crystal; system; functional; remark; result
TiN(001)//In0.5Ga0.5As(001) interface, Be on Ga/In site; 1.44×10¹⁴ per cm²; HSE06; "the reference site may not be converged; an idealized interface; the same calculation in r2SCAN failed its lab check on Si and Ge"; ΔE_seg (In0.5Ga0.5As bulk → interface) -0.47 eV
Pt(111) on Si2N2O(010) (sinoite structure); -; r²SCAN+rVV10; this method failed its lab check; "separation work 2.14 J/m²; work of adhesion (limited to the metal's work of cohesion) 2.14 J/m²; Young–Dupré contact angle 89 degrees"
Rh (001) deposited on Sc2Si2O7 (110) (thortveitite structure); -; r²SCAN+rVV10; -; vertical distance across the interface 1.85 Å
Sn contact on GaP (110); -; r²SCAN; -; interfacial energy 0.60 J/m²
sulfur substitutional impurity on the carbon site at the interface between Mo(110) and 4H-SiC(0001); 1.22×10¹⁴ per cm²; HSE06; "a lone dopant may differ; an idealized interface; the same calculation in r2SCAN failed its lab check on Si and Ge"; n-SBH shift relative to the undoped interface -0.25 eV
BaGeF6 (11-20) [R-3m] on a Ge2As2Te5 (0001) [P-3m1] substrate; -; r²SCAN+rVV10 with HSE06 band edges; -; "VBO (BaGeF6 − Ge2As2Te5) -5.88 eV; CBO (BaGeF6 − Ge2As2Te5) 2.23 eV"
CdTe/Cd0.8125Zn0.1875Te heterojunction on a (001) CdTe substrate; -; HSE06+SOC; -; "CBO (Cd0.8125Zn0.1875Te − CdTe) 0.050 eV; VBO (CdTe − Cd0.8125Zn0.1875Te) -0.032 eV; calculated energy gap of CdTe 1.266 eV; calculated energy gap of Cd0.8125Zn0.1875Te 1.285 eV"
TiC (100) [Fm-3m] covered by YF3 (010) [Pnma]; -; r²SCAN+rVV10; this method missed its lab check; optical dielectric constant of the film along the surface normal 2.59
crystalline MoOs on an a-Al2O3 substrate; -; r²SCAN with HSE06 band edges; "a learned potential made the glass; doubtful"; E_F − E_v at the interface 4.067 eV
Hf contact on SiGe (110); -; r²SCAN with HSE06 band edges; -; "E_c − E_F at the interface 0.59 eV; E_F − E_v at the interface 0.44 eV"
crystalline TaC on an a-Al2O3 substrate; -; r²SCAN; "a learned potential made the glass; this method failed its lab check"; gate electrode EWF 3.900 eV
Bi2Se3 (0001) [R-3m] contacted by LaS (100) [Fm-3m]; -; r²SCAN+rVV10 with HSE06 band edges; this method failed a lab check: a barrier's change between two metals on one substrate; E_F − E_v at the interface 1.13 eV